Calculated properties

formula, symmetry, case, theory, remark, result, observed
CdHgAsCl, R3m, -, PET-MAD-S 1.6 (machine-learned potential), without LO-TO splitting, highest zone-center phonon frequency 212 cm⁻¹, -
Au3AgSn4, Pmma, -, MACE-MPA-0 (machine-learned potential), -, shear modulus (Hill average) 13.20 GPa; Young's modulus (Hill average) 37.14 GPa; Poisson's ratio (Hill average) 0.406; longitudinal speed of sound in a polycrystal 2.869 km/s; transverse speed of sound in a polycrystal 1.139 km/s; elastic Debye temperature 133.3 K, -
wurtzite GaN, P63mc, at 7.5 GPa, GW (G0W0@PBE), -, theoretical band gap 3.17 eV, GaN (P63mc) at ambient pressure: band gap = 3.42 eV (direct)
MgSiO3, R32, -1.2% uniaxial strain along [1-100], DFT (PBE), -, "energy relative to the unstrained cell 1.288 meV/atom; uniaxial stress, positive in tension -3.635 GPa", -
Ru2IrNiAl4, R-3m, -, DFT-LDA, -, density of states within about 0.2 eV of the Fermi level 0.175 states/eV per atom, -
HfCoNiSi2, I-4m2, +1.5% biaxial strain in the (100) plane, PET-OMat-S (machine-learned potential), -, volume 13.6 Å³ per atom, -
CuGaS2, P3m1, -1% biaxial strain in the (0001) plane, DFT (PBEsol), doubtful, mean distance to the nearest neighbour 2.241 Å; shortest distance from S to its first shell of neighbours 2.223 Å, -
Pb3Zr2O7, I4/mmm, -, SevenNet-0 (machine-learned potential), -, formation energy -2.17 eV per atom, -
Ca2SnZrO6, Fm-3m, at 20 GPa, PET-MAD-S 1.6+D3(BJ) (machine-learned potential), without LO-TO splitting, highest zone-center phonon frequency 1030 cm⁻¹, -
h-BN, P63/mmc, -4.5% biaxial strain in the (0001) plane, r²SCAN+rVV10, -, mean electron effective mass 0.54 electron masses, -
ZrNbB4, P6/mmm, -, DFT (PBEsol), -, bulk modulus 275 GPa, -
GeSi3O8, Pmmm, -1.5% uniaxial strain along [001], PBE0@PBE, -, theoretical band gap 6.90 eV, -
BiRuO3, R3c, -, MACE-MPA-0 (machine-learned potential), -, volume 12.8 Å³ per atom, -
RuAgCu, P3m1, -, RPBE, doubtful, mean Fermi velocity 3.763 10⁵ m/s, -
27R-SiC, R3m, +1.2% uniaxial strain along [1-100], Tersoff (force field), -, "energy relative to the unstrained cell 2.248 meV/atom; uniaxial stress, positive in tension 5.931 GPa", -
ScNbGe4, I422, -, PET-OMat-S (machine-learned potential), -, shear modulus (Hill average) 41.40 GPa; Young's modulus (Hill average) 105.7 GPa; elastic constant C11 122.9 GPa; elastic constant C12 66.01 GPa; elastic constant C13 54.36 GPa; elastic constant C33 115.3 GPa, -
cotunnite-type CaH2, Pnma, -, PBE+D3(BJ), doubtful: it includes the strain energy of another functional's geometry, formation energy -0.64 eV per atom, "formation enthalpy = -186.2 kJ/mol, or -0.6433 eV/atom (298 K)"
ScAlSi2O7, C2, -, HSE06 hybrid DFT, -, theoretical band gap 6.52 eV, -
Y2ScBN4, Cm, -, DFT (PBEsol), -, static dielectric constant 15.3, -
SnSi4C5, P3m1, -, DFT (PBEsol), -, theoretical smallest direct gap 2.459 eV, -
MgCd2SeTe2, Cm, "+3% uniaxial strain along [010], other dimensions held", HSE06@PBE, -, theoretical smallest direct gap 1.752 eV, -
HfSnSi2O8, Pm, -, MACE-MPA-0 (machine-learned potential), -, volume 10.2 Å³ per atom, -
In2Al3BN6, P3m1, -, DFT-LDA, -, volume 11.1 Å³ per atom, -
CaMn4O8, R-3m, -, DFT (PBEsol), -, volume 11.6 Å³ per atom, -